{"formula": "YInAlN3", "sg": "P3m1", "case": "Si substituting for N (next to 3 Al and 3 Y), 1 in 12", "xc": "GGA-PBE", "remark": "doubtful: the moment doesn't fit the electron count, so bands are partly filled on this k-mesh", "net spin moment of the cell [μB]": 0.867, "largest spin moment on one atom [μB]": 0.120}
{"formula": "In4N3P", "sg": "P-43m", "case": "neutral P interstitial, 32-atom cell", "xc": "DFT-LDA", "remark": "doubtful", "net spin moment of the cell [μB]": 0.000, "largest spin moment on one atom [μB]": 0.000}
{"formula": "monoclinic ZnSiO₃", "sg": "C2/m", "case": "nitrogen incorporated on the oxygen sublattice (next to 2 Si and 1 Zn), 1/18 substitution", "xc": "GGA-PBE", "net spin moment of the cell [μB]": 1, "largest spin moment on one atom [μB]": 0.570}
{"formula": "GeSb₂Se₂Te₂", "case": "bismuth incorporated on the tellurium sublattice (3-fold site) in a sheet, 1/8 substitution", "xc": "GGA-PBEsol", "remark": "doubtful: the moment doesn't fit the electron count, so bands are partly filled on this k-mesh", "net spin moment of the cell [μB]": 0.782, "largest spin moment on one atom [μB]": 0.110}
{"formula": "rhombohedral ScZnAlO₄", "sg": "R3m", "case": "copper incorporated on the zinc sublattice, ε_biaxial = -3%, strain plane (0001) in the ordered-cell basis, doping level 1/4", "xc": "GGA-PBEsol", "net spin moment of the cell [μB]": 1, "largest spin moment on one atom [μB]": 0.560}
{"formula": "rhombohedral Cr₂O₃", "sg": "R-3c", "case": "neutral oxygen self-interstitial, calculated in a cell of 40 atoms", "xc": "GGA-PBEsol", "net spin moment of the cell [μB]": 0.000, "largest spin moment on one atom [μB]": 2.110}
{"formula": "rhombohedral CuFeTi₂O₆", "sg": "R3", "case": "tantalum incorporated on the titanium sublattice (site 2 of 2), 1/8 substitution", "xc": "GGA-PBE", "net spin moment of the cell [μB]": 19, "largest spin moment on one atom [μB]": 3.790}
{"formula": "trigonal SiGe", "sg": "P3m1", "case": "neutral germanium monovacancy, calculated in a cell of 36 atoms", "xc": "PW91", "remark": "doubtful", "net spin moment of the cell [μB]": 0.498, "largest spin moment on one atom [μB]": 0.092}